r²SCAN run on MgZn4O5 in C2/m, +2.25% uniaxial strain along [001], other dimensions held (remark: doubtful) finished: reciprocal of the direction-averaged inverse hole effective mass = 0.905 mₑ
r²SCAN run on InAlO3 in R32, +1% biaxial strain in the (0001) plane, other dimensions held (remark: doubtful) finished: reciprocal of the direction-averaged inverse hole effective mass = 1.769 mₑ
DFT-LDA run on InBN2 in P-4m2, #115 finished: reciprocal of the direction-averaged inverse hole effective mass = 0.340 mₑ, Hill-averaged shear modulus GH = 121.3 GPa, Young's modulus (Voigt–Reuss–Hill average) = 309.4 GPa, C11 = 416.1 GPa, C12 = 76.01 GPa
GGA-PBEsol run on SrSc2HfO6 in R32, #155 finished: reciprocal of the direction-averaged inverse hole effective mass = 0.810 mₑ
DFT-LDA run on Mg2CdO3 in C2/m, -0.75% biaxial strain in the (100) plane (remark: doubtful) finished: reciprocal of the direction-averaged inverse hole effective mass = 1.221 mₑ
GFN1-xTB (tight binding) run on W3MoS4Se4 in Cm, +1.6% biaxial strain in the (100) plane, other dimensions held finished: reciprocal of the direction-averaged inverse hole effective mass = 0.716 mₑ, strain energy per atom = 5.821 meV atom⁻¹, half-trace of the in-plane stress tensor (compression negative) = 3.142 GPa
GGA-PBEsol run on MgCdZnO3 in Cm, #8 (remark: doubtful) finished: reciprocal of the direction-averaged inverse hole effective mass = 0.513 mₑ
GGA-PBE run on Zn4SSeTe2 in P3m1, #156 finished: reciprocal of the direction-averaged inverse hole effective mass = 0.205 mₑ
GGA-PBE run on Ga4AlP5 in Cm, #8, -1% biaxial strain in the (001) plane finished: reciprocal of the direction-averaged inverse hole effective mass = 0.236 mₑ, strain energy per atom = 2.177 meV atom⁻¹, half-trace of the in-plane stress tensor (compression negative) = -1.576 GPa
GGA-PBEsol run on ScYN2 in P3m1, #156 finished: reciprocal of the direction-averaged inverse hole effective mass = 0.435 mₑ, Hill-averaged shear modulus GH = 50.90 GPa, Young's modulus (Voigt–Reuss–Hill average) = 136.3 GPa, C11 = 193.9 GPa, C12 = 150.3 GPa
rev-vdW-DF2 run on hieratite (K2SiF6) (remark: doubtful) finished: reciprocal of the direction-averaged inverse hole effective mass = 5.415 mₑ
r²SCAN run on MgSnS2 in P4/nmm finished: reciprocal of the direction-averaged inverse hole effective mass = 1.173 mₑ
GGA-PBEsol run on La2Lu2N3F3 in Pm, #6, +2% biaxial strain in the (001) plane (remark: doubtful) finished: reciprocal of the direction-averaged inverse hole effective mass = 1.211 mₑ
mBJ run on Mg2ZnO3 in P-3m1, #164, +3% uniaxial strain along [0001] finished: reciprocal of the direction-averaged inverse hole effective mass = 1.351 mₑ
GGA-PBEsol run on InAlS3 in P63/mmc, #194 finished: reciprocal of the direction-averaged inverse hole effective mass = 0.778 mₑ, Hill-averaged shear modulus GH = 32.45 GPa, Young's modulus (Voigt–Reuss–Hill average) = 86.38 GPa, C11 = 121.3 GPa, C12 = 84.13 GPa
GGA-PBEsol run on SnGeSi3 in Cm, #8 (remark: doubtful: the gap is so narrow that the bands may be inverted) finished: reciprocal of the direction-averaged inverse hole effective mass = 0.139 mₑ
WC run on Sc2GaN3 in I4/mmm, #139 finished: reciprocal of the direction-averaged inverse hole effective mass = 0.344 mₑ, Hill-averaged shear modulus GH = 144.7 GPa, Young's modulus (Voigt–Reuss–Hill average) = 351.7 GPa, C11 = 417.4 GPa, C12 = 65.19 GPa
GGA-PBE run on Ge3Si3N8 in R3, #146, +1% biaxial strain in the (0001) plane (remark: doubtful) finished: reciprocal of the direction-averaged inverse hole effective mass = 1.423 mₑ, strain energy per atom = 3.191 meV atom⁻¹
r²SCAN run on In2Ga3AlP6 in P3m1 finished: reciprocal of the direction-averaged inverse hole effective mass = 0.309 mₑ
GGA-PBEsol run on GeSc2SeTe3 in Imm2 (remark: doubtful: the gap is so narrow that the bands may be inverted) finished: reciprocal of the direction-averaged inverse hole effective mass = 0.409 mₑ
r2SCAN+D3(BJ) run on Bi2Sb2S3Se3 in R3m, +1% uniaxial strain along [1-100] finished: reciprocal of the direction-averaged inverse hole effective mass = 0.343 mₑ
GGA-PBEsol run on Ba2LaAg5S6 in C2/m, #12, -1.2% biaxial strain in the (001) plane finished: reciprocal of the direction-averaged inverse hole effective mass = 0.735 mₑ, strain energy per atom = 2.287 meV atom⁻¹, half-trace of the in-plane stress tensor (compression negative) = -1.303 GPa
GGA-PBE run on Cu3In2AlO6 in C2/m, at 6 GPa (remark: doubtful) finished: reciprocal of the direction-averaged inverse hole effective mass = 3.476 mₑ
r²SCAN run on Ge3SiO8 in C2, #5, +1.6% biaxial strain in the (010) plane finished: reciprocal of the direction-averaged inverse hole effective mass = 2.988 mₑ
GGA-PBE run on Zn2Al3InSe8 in C2, #5 (remark: doubtful) finished: reciprocal of the direction-averaged inverse hole effective mass = 0.352 mₑ
GGA-PBEsol run on YInGa4Al2N8 in Pm, #6, +2.4% uniaxial strain along [100] finished: reciprocal of the direction-averaged inverse hole effective mass = 0.850 mₑ, strain energy per atom = 4.643 meV atom⁻¹, uniaxial tensile stress (negative in compression) = 5.116 GPa
GGA-PBEsol run on Sr2HfZrO6 in I4/m, #87 (remark: doubtful) finished: reciprocal of the direction-averaged inverse hole effective mass = 2.467 mₑ
PBE+U+D3(BJ) run on NaCuH2O2 in C2 (remark: doubtful) finished: reciprocal of the direction-averaged inverse hole effective mass = 2.268 mₑ
RPBE run on 6H-ZnSe in P63mc, +3% uniaxial strain along [1-100] finished: reciprocal of the direction-averaged inverse hole effective mass = 0.278 mₑ; vs experiment: unstrained ZnSe (phase not stated): hole mass = 0.6 m_e (300 K, zincblende and wurtzite not distinguished)
r²SCAN run on KHF2 in I4/mcm, #140, +1.5% uniaxial strain along [100] (remark: doubtful) finished: reciprocal of the direction-averaged inverse hole effective mass = 4.823 mₑ
GFN1-xTB (tight binding) run on W2SSe3 in P3m1 finished: reciprocal of the direction-averaged inverse hole effective mass = 0.758 mₑ
GLLB-SC run on Ge2HfSiN4O2 in P1, #1 finished: reciprocal of the direction-averaged inverse hole effective mass = 4.193 mₑ